Simulation summary

Cd₄SSe₃ (Pm) ((001)-plane biaxial strain: +1.6%) was studied in Stillinger-Weber (force field), where its lowest optical phonon frequency at Γ (imaginary shown as negative) equals 76.06 cm^-1. Zr2AuGa (Pmm2) was studied in PET-OMat-S (machine-learned potential), where its lowest optical phonon frequency at Γ (imaginary shown as negative) equals 40.93 cm^-1.